First-principles data

* the second transition state in the aqueous cleavage of the B-O bond of B(OH)F-OSi(OH)3 (a cluster model of borosilicate glass) by HF with H3PO4, 3 further explicit waters, etchant at 1 mol/L, its parts already together, associative path; at this point: 2 H transfers: ωB97M-V/SMD//B3LYP-D4 Wiberg bond order between the central B and the leaving O 0.72, IAO-derived charge of the boron center 1.02 e, IAO partial charge of the leaving oxygen atom -0.90 e
* first intermediate in the aqueous cleavage of the B-O bond of B(OH)2-OSi(OH)3 (a cluster model of borosilicate glass) by HF, 4 further explicit waters, etchant at 1 mol/L, associative path; at this point: adduct: ωB97M-V/SMD//B3LYP-D4 Wiberg bond order between the central B and the leaving O 0.77, IAO-derived charge of the boron center 0.95 e, IAO partial charge of the leaving oxygen atom -0.92 e, Wiberg bond index of the newly formed B–F bond 0.69